Simulation summary

With hybrid DFT (HSE06), we obtain for CdCoO2 [R-3m] a net magnetic moment of 0.75 μB/atom.

Calculations on Rb3K3Au2O2 [P-4m2] (uniaxial [110] strain of -1.2%) with DFT-PBE yield a volume of 32.7 Å³/atom.

With DFT-PBE, we obtain for zinc-blende aluminum monophosphide (remark: without LO-TO splitting) a highest zone-center phonon frequency of 433 cm-1. Measurements on it find a zone-centre TO phonon of 54.6 meV (300 K).

Calculations on gallium bismide [R-3m] with DFT-PBEsol yield a calculated band gap of 0.00 eV.

With WC, we obtain for a sheet of PtSe2 an ionization energy of 5.78 eV.

With PET-OMat-S (machine-learned potential), we obtain for hcp yttrium (remark: without LO-TO splitting) a highest zone-center phonon frequency of 141 cm-1.

With r²SCAN+D3(BJ), we obtain for LaBiAl2O6 [P42/mcm] (under biaxial strain of -1% in the (001) plane) a mean electron effective mass of 0.46 m_e.

Calculations on GaBNP [Pm] (at the lattice parameters of AlBNP) with DFT-PBE yield a density of states within about 0.2 eV of the Fermi level of 0.092 states/eV per atom.

Calculations on Ti2InC [P63/mmc] (at a pressure of 3 GPa) with DFT-PBEsol (remark: without LO-TO splitting) yield a highest zone-center phonon frequency of 664 cm-1.

Calculations on HfSiGe2 [R3m] with DFT-PBEsol yield a formation energy of 0.35 eV/atom.

With SevenNet-l3i5 (machine-learned potential), we obtain for Sn2GeSi3N8 [Pm] a shear modulus (Hill average) of 63.81 GPa and a Young's modulus (Hill average) of 166.8 GPa.

With DFT (LDA), we obtain for Al7P2As5 [R3m] (under biaxial strain of -0.5% in the (0001) plane) a hole mass (harmonic mean over directions) of 0.263 m_e.

Calculations on Ag5CuSn2 [Pmm2] (+3% uniaxial deformation along [100], cell otherwise fixed) with PBE+D3(BJ) yield a density of states within about 0.2 eV of the Fermi level of 0.291 states/eV per atom.

With PET-OMat-S+D3(BJ) (machine-learned potential), we obtain for zirconium titanate [I-4m2] (+2% biaxial strain parallel to (001), zero out-of-plane strain) an energy relative to the unstrained cell of 13.71 meV/atom and a mean in-plane stress, positive in tension of 8.036 GPa.

Calculations on ZrGeSi2O8 [I-4] with DFT-PBEsol yield a formation energy of -2.56 eV/atom.

With DFT-PBEsol, we obtain for Co4NiSi10 [R-3m] (under biaxial strain of +3% in the (0001) plane) a calculated band gap of 0.00 eV.

With DFT (r2SCAN), we obtain for CsKNi2F6 [P4/mmm] a largest spin moment on one atom of 1.740 μB.

Calculations on thortveitite (Sc2Si2O7) [C2/m] with DFT-PBE yield a shortest distance from Sc to its first shell of neighbours of 2.100 Å and a longest distance from Sc to its first shell of neighbours of 2.209 Å.

Calculations on ScBSe3 [I-4m2] with DFT-PBE yield a lattice constant a of 3.624 Å, a lattice constant c of 15.71 Å, a density of 4.710 g/cm³, a mean distance to the nearest neighbour of 2.323 Å, a shortest distance from B to its first shell of neighbours of 2.163 Å and a longest distance from B to its first shell of neighbours of 2.163 Å.

With DFT (LDA), we obtain for NbCu [P-6m2] a volume of 14.4 Å³/atom.

Calculations on TiMoTe4 [P-6m2] with DFT (LDA) yield a density of states within about 0.2 eV of the Fermi level of 0.359 states/eV per atom.

Calculations on Sn2GeSi4 [R3m] (under biaxial strain of +1% in the (0001) plane) with SevenNet-0 (machine-learned potential) yield an energy relative to the unstrained cell of 1.217 meV/atom and a mean in-plane stress, positive in tension of 0.794 GPa.

With DFT-PBEsol, we obtain for FeMg3S8 [R-3] a lattice constant a of 8.275 Å, a lattice constant c of 10.20 Å, a density of 3.172 g/cm³, a mean distance to the nearest neighbour of 2.231 Å, a shortest distance from Fe to its first shell of neighbours of 2.294 Å and a longest distance from Fe to its first shell of neighbours of 2.294 Å.

With DFT-PBE, we obtain for MnNiSi [Pnma] a density of states within about 0.4 eV of the Fermi level of 0.430 states/eV per atom, a spin polarisation near the Fermi level of -41.52 % and a largest spin moment on one atom of 3.009 μB.